Computed values

DFT-r2SCAN gives orthorhombic Fe3Ir in Pmmn, orthorhombic (remark: doubtful: it relaxed to a cell whose proportions differ from the given one's by over 8%; without LO-TO splitting) a highest-frequency Γ mode without LO–TO splitting of 295 cm-1.